Simulation summary

monoclinic HfO2, pair made of an oxygen vacancy and a strontium substitutional on hafnium (V_O–Sr_Hf), charge -1, spin 1/2, on the O site with 3 Hf at a mean 2.08 Å, about C1 symmetry, nucleus: Hf with 6 O at 1.98 to 2.24 Å, 3.56 Å from the atom with the most spin by HSE → net spin on the atom (in its Voronoi cell) 0.221 electrons, net s spin on the atom (in its PAW sphere) 0.004 electrons, net p spin on the atom (in its PAW sphere) 0.007 electrons, net d spin on the atom (in its PAW sphere) 0.099 electrons
4H-SiC [P63mc], molybdenum at an interstitial site (Mo_i), 4H polytype, charge +3, spin 3/2, about C3v symmetry, nucleus: Si with 4 C at 1.87 to 1.88 Å, 3.97 Å from the atom with the most spin, mean of 3 alike by DD-PBE0 on HSE06 geometries (remark: the ground state is unsure) → net spin on the atom (in its Voronoi cell) 0.010 electrons